- hexagonal boron nitride, defect pair of a B vacancy defect and C at the N position, at the measured lattice, charge -1, spin 1/2, about C1 symmetry, nucleus: B with 3 N at 1.42 to 1.47 Å, 2.4 Å from the atom with the most spin: HSE06 hybrid DFT (remark: a lower, rearranged state exists; in a test radical the isotropic part was over 25% off the all-electron value) principal ¹¹B hyperfine coupling constant of smallest magnitude -0.05 MHz, principal ¹¹B hyperfine coupling constant with the second-largest absolute value -2.49 MHz, boron-11 HFC principal value (largest in magnitude) 3.78 MHz, part of the ¹¹B hyperfine constant a_iso due to core-electron spin polarization -3.23 MHz
- SiCl₃OC(CH₃)(CHC(CH₃)(O))* → SiCl₂OC(CH₃)(CHC(CH₃)(O))* + Cl* on Co/Si-terminated CoSi₂(110): RPBE//rev-vdW-DF2 (remark: a lower, chelated state may have been missed; DFT didn't follow the whole path; the reactant is unbound in this method, so this means little) intrinsic activation energy of the surface step, from the adsorbed reactant 0.75 eV
- Si3N4 (P63/m), cleavage through a sheet of interstitial H in the (10-10) plane, β-Si3N4-type structure, 9.06 H per nm² or 2 per primitive cell of the plane, neutral cell, cut between atomic planes 1.24 Å apart, with Si outermost on both sides: r2SCAN+rVV10 on r2SCAN geometries (remark: not checked against measurements; may depend on the slab's thickness) change in relaxed ideal work of fracture per H atom (energy at the new surface minus that in the bulk, negative if embrittling) -1.71 eV, relaxed (W_sep − W_sep,pure)/W_sep,pure -47.0 %, Griffith work of fracture after relaxation (both fracture surfaces together) 2.80 J m-2
- pristine Co(0001), band of the skeletal bend at CH bonded to two C and Co (the higher in wavenumber of 2 such; 2 modes per cell) at the reacting site after the step aniline → NHPh* + H* (aniline dissociates at a bond to H), computational cell 0.8 nm² in area: r2SCAN+rVV10 (remark: such values missed their lab check in r2SCAN+rVV10; the product may have lower forms) harmonic vibrational frequency of the band's lowest mode 568 cm^-1, harmonic wavenumber of the highest mode in the band 582 cm^-1
- Ir(CH2CHCHCH2)Cp/H₂ thermal ALD process for Ir on Ir(100), doses: 10 Pa for 2 s then 100 Pa for 10 s, with 5 s purges: a mean-field microkinetic model on r2SCAN+rVV10//rev-vdW-DF2 (worse than guessing on published processes) (remark: this model missed its lab check; the model has no sink for the precursor's carbon, so any that stays limits growth; no growth of Ir; that may be false, as this functional puts deposition too far uphill) net Ir GPC at 100 °C 0.00 atoms/nm², net Ir GPC at 200 °C 0.00 atoms/nm²
- Ru(0001), with a quarter layer of O in hcp hollows (2×2), C atom (bonded to 3 H and C) of intact adsorbed BuPO3H2, coverage 0.57 per nm²: r2SCAN on r2SCAN+rVV10 geometries Q_Bader of C (ground state) 0.07 e, final-state Bader charge of C, including the core-hole charge -1.11 e, number of electrons gained by the adsorbate on core-hole formation from Bader analysis, which overestimates the charge transfer 0.18
- carbon in-diffusion at the Al-terminated (001) surface of θ-CuAl₂, 1.4 C nm⁻², initial state: lowest-energy site ≤ 2.15 Å deep, final state: lowest-energy site 2.15–5 Å deep: r2SCAN+rVV10 on rescaled rev-vdW-DF2 geometries (remark: not checked against measurements) zero-point-exclusive overall barrier height 0.55 eV
- amorphous In-Ga oxide (In:Ga = 2:1), O atom (bonded to 1 In and 2 Ga; 2.84 Å from the defect) at interstitial H (charge -1; as H on metal; nearest metals In at 1.8 Å, In at 2.0 Å, In at 3.0 Å, In at 3.4 Å and Ga at 3.5 Å): HSE06 on r2SCAN geometries (remark: such values missed their lab check; a learned potential made the glass; usually not the lowest form at this charge; includes a lasting rearrangement of the glass) electric quadrupole coupling constant C_Q of the O-17 nucleus 5.12 MHz